| Compound | Symmetry | Method | c33 [GPa] | c44 [GPa] | Polycrystalline Poisson's ratio ν (Hill average) | Polycrystalline longitudinal sound velocity [km/s] | Polycrystalline transverse sound velocity [km/s] | Debye temperature derived from elastic moduli [K] |
|---|---|---|---|---|---|---|---|---|
| BeZnSi2P4 | I-4 | r2SCAN meta-GGA | 164.0 | 84.34 | 0.217 | 7.923 | 4.763 | 600.9 |
| ordered Ba0.5Sr0.5Cl2 | R-3m | HSE12 | 47.69 | 17.66 | 0.327 | 3.929 | 1.993 | 212.4 |
| Y2PdAl6 | P-3m1 | GGA-PBEsol | 126.3 | 38.66 | 0.292 | 5.824 | 3.154 | 394.9 |
| Y3AgZn3Si2 | P-62m | GGA-PBEsol | 163.2 | 84.05 | 0.238 | 5.322 | 3.122 | 387.5 |